DFT results

When BN(ads) on NbSi2(10-12) with Si termination is calculated with r2SCAN+rVV10//rev-vdW-DF2 (remark: the same calculation in rev-vdW-DF2 missed its lab check), the formation energy w.r.t. BH3(g) + NH3(g) + H2(g) is -1.39 eV.
When CH3NHCCH2 on Ru(0001) is calculated with RPBE//rev-vdW-DF2 (remark: the same calculation in rev-vdW-DF2 missed its lab check), the formation energy w.r.t. CH4(g) + NH3(g) + H2(g) is 3.50 eV.
We ran HSE06 (relaxed in HSE06) on interstitial O in amorphous In-Ga-Zn oxide (In:Ga:Zn = 1:3:2) (at a site where it rests at charge 0 as a peroxide ion, with O bonded to Ga at 1.87 Å, Zn at 2.13 Å, In at 2.46 Å, and O bonded to In at 2.18 Å, In at 2.26 Å, Fermi level at the conduction band minimum, against ½O2) (remark: a learned potential made the glass; not checked against measurements, and a related check on crystals missed; one site in one model) and found that its charged-state formation energy (q = 0) is 0.75 eV, its charged-state formation energy (q = -1) is -0.09 eV and its charged-state formation energy (q = -2) is -1.66 eV.
We ran RPBE//rev-vdW-DF2 on CCC on Al-terminated gamma-TiAl(110) (remark: the same calculation in rev-vdW-DF2 missed its lab check) and found that its E_f (vs. CH4(g), H2(g)) is 4.69 eV.
We ran optB88-vdW//rev-vdW-DF2 on CNH2(ads) on TaSi2(10-12) with Si termination (remark: the same calculation in rev-vdW-DF2 missed its lab check; the surface itself rearranges) and found that its formation energy w.r.t. CH4(g) + NH3(g) + H2(g) is 1.11 eV.
We ran r2SCAN+rVV10//rev-vdW-DF2 on adsorbed CH3CH2CH2 on Al/Ni-terminated NiAl(110) (remark: the same calculation in rev-vdW-DF2 missed its lab check) and found that its E_f (vs. CH4(g), H2(g)) is 2.20 eV.
When Ta((CH3)3CN)(HN(CH3)2)(N(CH3)2)(NH2) adsorbed on N-terminated ε-TaN(10-11) is calculated with r2SCAN+rVV10//rev-vdW-DF2 (remark: the same calculation in rev-vdW-DF2 missed its lab check), the formation energy taking Ta(s), CH4(g), NH3(g) and H2(g) as the reference states is 1.36 eV.
We ran optB88-vdW//rev-vdW-DF2 on Co(tmeda)Cl adsorbed on Si-terminated CoSi2(111) (tmeda: tetramethylethylenediamine) (remark: the same calculation in rev-vdW-DF2 missed its lab check; some starts fell apart, so it may be short-lived) and found that its formation energy relative to Co(s), CH4(g), NH3(g), HCl(g) and H2(g) is 3.04 eV.